Formula; Case; Theory; Remark; Quadrupole coupling C_Q of ¹¹⁵In [MHz]; Field-gradient asymmetry η
amorphous In-Ga-Zn-O (In:Ga:Zn = 2:1:3); "In atom (neighbours O at 2.10, 2.12, 2.16, 2.26 and 2.31 Å; nearest metal Ga at 3.10 Å; 2.56 Å from the defect) at interstitial H (charge +1; as a hydroxyl; nearest metals Ga at 2.4 Å, In at 2.6 Å, In at 2.7 Å, In at 2.8 Å and In at 3.1 Å)"; HSE06 on r²SCAN geometries; "such values missed their lab check, which had only other elements; a learned potential made the glass"; 307; 0.72